DFT results

At the DFT-r2SCAN level, Hg<sub>2</sub>Ag<sub>3</sub> in #12 shows a mean distance between the mercury site and the 12 closest atoms of 3.010 Å.